Task: estimate the rev-vdW-DF2 result for the band of the Si-N stretch of NH bonded to Hf and two Si (one mode per cell) at the reacting site after the step N-H* + Hf(NMe2)4 → N-Hf(NMe2)3* + HNMe2 on a-Si3N4 with 4.3 NH2 sites/nm² and 4.3 NH sites/nm² (slab model with a cell area of 1.2 nm²) (remark: not checked against measurements; one small patch, and a learned potential made the glass; the product may have lower forms).
Answer: infrared intensity (per cell, field normal to the surface) 6.4 km/mol

Task: estimate the LC-ωPBE-D3(BJ)/SMD//B3LYP-D4 result for the aqueous cleavage of the Sn-O bond of Sn(OH)3-OSn(OH)2CH3 (a cluster model of a tin-oxo resist) by H3PO4 (3 further explicit waters, etchant at 1 mol/L, a path on which the metal first binds the new group) (remark: this method missed its lab check; no saddle was found, so a constrained structure stands in for it; includes the metal's uptake of water; the metal may hold too few waters; forms with a further bridge, which can be much lower, were left out).
Answer: Gibbs energy of the second transition state relative to the separated reactants (Sn-O breaks, 25 °C) -43.7 kJ/mol

Task: estimate the RPBE result for N diffusion along the Σ17 (530)[001] symmetric tilt grain boundary in bcc Mo (remark: the same calculation in r2SCAN missed its lab check).
Answer: migration barrier of the interstitial N (along [001]) 1.19 eV and migration barrier of the interstitial N (along [3-50]) 1.19 eV

Q: What does DFT-r2SCAN give for a Ga atom (bonded to 5 O; 3.84 Å from the defect) at an O vacancy holding one H (charge -1; as H on metal; the missing O was bonded to 1 In, 1 Ga and 1 Zn; nearest metals Ga at 1.8 Å, Zn at 1.9 Å, Zn at 2.5 Å, In at 2.7 Å and Ga at 3.6 Å) in a-InGaZnO (In:Ga:Zn = 2:1:2) (remark: not checked against measurements; a learned potential made the glass; it may ionize in a larger cell; metals trap two of the electrons, and in HSE06 such forms are almost never as stable as charge +1; without the cell's charged background, about 0.2 eV higher per unit of positive charge; with the core hole its sign may differ)?
A: The initial-state Ga 1s binding-energy shift (relative to its element's mean in the defect-free film) is -0.01 eV and the initial-state Ga 1s binding-energy shift (relative to the same atom without the defect) is -0.15 eV.

Task: estimate the DFT-HSE06 result for a Ca dopant on a Ga site complexed with a Be dopant on a Ga site in wurtzite gallium(III) nitride (μ_tot(q = +1) = 1 μB, μ_tot(q = 0) = 0 μB) (remark: such values missed their lab check).
Answer: effective phonon energy (charge +1, along the +1/0 configuration coordinate) 47 meV, relaxation energy (charge 0, from the geometry of charge +1) 1.07 eV, Huang Rhys factor (charge 0, from the geometry of charge +1) 23, effective phonon energy (charge 0, along the +1/0 configuration coordinate) 44 meV and emission width at 0 K (electron capture at charge +1) 0.55 eV

Q: What does DFT-HSE06 give for Ca on Al's site next to interstitial Cu in alpha-Al2O3 in R-3c (charge +2, spin 1, about C1 symmetry, nucleus: Cu with 6 O at 1.87 to 1.92 Å and 1 Al at 2.27 Å, part of the defect and with the most spin) (remark: transition-metal guests' couplings missed their lab check; the orbital term is left out, and may be large)?
A: The axial ⁶³Cu hyperfine coupling b (A∥ = a + 2b) is -9.16 MHz.

Task: estimate the LAK on r²SCAN geometries result for an In atom (bonded to 5 O at 2.07 to 2.15 Å) (the higher in coupling of 2 such) in amorphous In-Zn oxide (In:Zn = 5:1) (defect-free, quenched sample 4) (remark: such values missed their lab check, which had only other elements; a learned potential made the glass).
Answer: quadrupole coupling C_Q of ¹¹⁵In 218 MHz

Task: estimate the optB88-vdW//rev-vdW-DF2 result for the elementary step SiBrCH3(ad) → CH3(ad) + SiBr(ad) on HfSi(210) terminated by Si atoms (axis order b < c < a) (remark: not checked against measurements).
Answer: reaction energy (each species adsorbed separately) 0.79 eV

Q: What does DFT-r2SCAN give for a K dopant on a Ru site in Ru2Al3 in No. 139 (remark: not checked against measurements; may not be converged with the cell's size)?
A: The solution energy (against bulk K and bulk Ru) is 6.93 eV.

Task: estimate the PBEsol on HSE06 geometries result for an O vacancy (charge +2; 3.5 Å into the amorphous HfO2 from the SiO2/HfO2 interface nearest the channel's upper face; nearest its centre are O at 0.3 Å, Hf at 2.1 Å and Hf at 2.2 Å) in a stack of HfO2/SiO2 bilayer on (001) silicon (remark: atoms' shifts narrowly missed their lab check; one small model of the interface; atoms move off their sites; the defect has rebonded away from its first site).
Answer: initial-state Hf 4f binding-energy shift caused by the defect (one atom 3.3 Å from the defect's centre) 0.17 eV, initial-state O 1s binding-energy shift caused by the defect (one atom 3.4 Å from the defect's centre) 0.06 eV, initial-state O 1s binding-energy shift caused by the defect (one atom 3.5 Å from the defect's centre) 1.07 eV, initial-state O 1s binding-energy shift caused by the defect (one atom 3.6 Å from the defect's centre) 0.41 eV and initial-state Hf 4f binding-energy shift caused by the defect (one atom 3.7 Å from the defect's centre) 0.02 eV

Task: estimate the HISS result for a silicon vacancy (V_Si) in the vicinity of the Si(111)-SiO2 interface (1.9 Å deep on the Si side of interface 1, 4 Si bonds at the site) (remark: one site in one model; a nearby site is lower; a lower state of another sort isn't counted; the carrier is trapped on other atoms nearby; the same calculation in HSE06 missed its lab check).
Answer: transition level above valence band of Si (0/-2) 1.30 eV

Task: estimate the ωB97M-V//ωB97X-D3(BJ) result for the reaction of MoOCl3 with H2O2 to form MoO(OOH)Cl2 and HCl in the gas phase (remark: this method missed its lab check on transition metals' reaction enthalpies).
Answer: reaction enthalpy at 298 K -19.4 kJ/mol, Gibbs energy of reaction at 100 °C and 1 bar -7.2 kJ/mol, Gibbs energy of reaction at 200 °C and 1 bar -4.5 kJ/mol, Gibbs energy of reaction at 300 °C and 1 bar -2.0 kJ/mol and Gibbs energy of reaction at 400 °C and 1 bar 0.3 kJ/mol

Task: estimate the optB88-vdW//rev-vdW-DF2 result for WO2Cl(ads) on Si-terminated t-WSi2(112) (O precoverage = 12.9 nm⁻²) (periodic surface cell of 1.24 square nanometres) (remark: the same calculation in rev-vdW-DF2 missed its lab check on clean surfaces; the surface itself rearranges; the layer rearranges into a higher form than its reference, and a lower one may exist; may include a further rebuilding of the surface).
Answer: adsorption energy (negative if bound) -3.20 eV and change in adsorption energy from the clean surface (positive if weaker) 1.52 eV

Task: estimate the DFT-HSE06 result for F in an interstitial position complexed with a vanadium dopant on a Si site in 4H-silicon carbide in No. 186 (4H polytype, charge -2, spin 1, on the hexagonal site of Si, about Cs symmetry, nucleus: Si with 1 F at 1.86 Å and 4 C at 1.88 to 1.95 Å, 3.08 Å from the atom with the most spin, mean of 2 alike) (remark: the isotropic part lacks core polarization).
Answer: isotropic ²⁹Si hyperfine coupling a -15.9 MHz and axial ²⁹Si hyperfine coupling b (A∥ = a + 2b) -1.13 MHz

Task: estimate the HISS result for an N dangling bond (backed by three Ga) near the interface of HfO2 on GaN(0001) (1.2 Å into the GaN from interface 2, the N face, (000-1), of GaN against HfO2, total charge 0, reaction: N-H → bare N + H on a nearby anion) (remark: one path at one site in one model; not checked against measurements).
Answer: forward barrier 2.28 eV, reverse barrier 0.63 eV and reaction energy (final less initial state) 1.65 eV

Task: estimate the DFT-r2SCAN result for R3m-phase InGaZnO4 doped on the Zn site at Re/(Re + Zn) = 11.1 at.% (1.4×10²¹ Re atoms/cm³) (structure with Ga and Zn occupying different layers, periodically repeated neutral dopant, undoped r2SCAN lattice parameters, site symmetry 1, scalar-relativistic) (remark: not checked against measurements; another form is close in energy, and other methods may prefer it).
Answer: Fermi level above the conduction band edge (undoped host with as many electrons in rigid bands) 1.338 eV and density of states at the Fermi level (undoped host with as many electrons in rigid bands) 2.1e+21 per eV per cm³

Q: What does r²SCAN with semicore states give for an O atom (bonded to 1 In and 2 Ga at 1.80 to 2.34 Å) in amorphous indium gallium oxide with an atomic In:Ga ratio of 1:5 (pristine, quenched model 3) (remark: such values missed their lab check; a learned potential made the glass)?
A: The quadrupole coupling C_Q of ¹⁷O is 6.21 MHz.

Task: estimate the r²SCAN-D4//ωB97X-D3(BJ) result for the gas-phase dissociative ionization e⁻ + Ti(OMe)4(AsH3) → Ti(OMe)4⁺ + AsH3 + 2 e⁻ (remark: not checked against measurements).
Answer: thermochemical threshold energy at 0 K 8.66 eV

Task: estimate the DFT-r2SCAN result for a Fe dopant on an Al site in rhombohedral LAO (μ_tot(q = 0) = 5 μB, μ_tot(q = -1) = 4 μB) (remark: such barriers missed their lab check, and real ones can be far lower).
Answer: Marcus capture barrier (electron capture at charge 0) 0.03 eV, classical capture barrier from the configuration-coordinate curves (hole capture at charge -1) 1.44 eV and Marcus capture barrier (hole capture at charge -1) 1.46 eV

Task: estimate the PBEsol on HSE06 geometries result for a Ti dopant on a Mg site complexed with a N dopant on an O site in rock-salt magnesia (charge +2, spin 1/2, about C2v symmetry, nucleus: N with 1 Ti at 2.00 Å and 5 Mg at 2.18 to 2.25 Å, part of the defect and with the most spin).
Answer: isotropic ¹⁴N hyperfine coupling a 10.4 MHz, axial ¹⁴N hyperfine coupling b (A∥ = a + 2b) 26.4 MHz, quadrupole coupling eQVzz/h of ¹⁴N 4.86 MHz and net spin on the atom (in its Voronoi cell) 0.591 electrons

Task: estimate the r²SCAN+rVV10 result for an isolated Mg adatom on F-passivated Si(111) with one F per top-layer Si atom (remark: this method missed its lab check on barriers; an idealized termination).
Answer: hopping diffusion barrier in the easiest direction 0.226 eV

Task: estimate the LC-ωPBE-D3(BJ)/SMD//B3LYP-D4 result for the aqueous reaction H3PO4 + Si(OH)(GeH3)3 → H2O + Si(GeH3)3(OP(O)(OH)2) (undissociated molecules at 1 mol/L in pure water, no explicit solvent) (remark: checked against only a few measurements).
Answer: Gibbs energy of reaction at 25 °C -3.6 kJ/mol

Q: What does PBEsol on rescaled r²SCAN geometries give for a free-standing (111) slab, 1.93 nm thick, of TaC (tantalum monocarbide) in No. 225 (15 atomic planes, top and bottom surfaces terminated by tantalum) (remark: not checked against measurements)?
A: The excess energy over the bulk crystal (0 K, surplus atoms referred to Ta metal) is 0.150 eV/atom and the excess energy per nominal surface area (0 K, surplus atoms referred to Ta metal) is 2.10 J/m².

Q: What does PBEsol on rescaled r²SCAN geometries give for an extra Br atom in amorphous Ti35Si22N43 (mean over cells, without zero-point energy) (remark: not checked against measurements; a site's energy may be too low, if the glass itself settled; a most stable site has a host atom moved to another place, and a lower one may have been missed; the glass itself settled at a site, which makes this unsure; a learned potential made the glass)?
A: The solution energy at the most stable site (per atom, from Br2 gas) is -1.29 eV.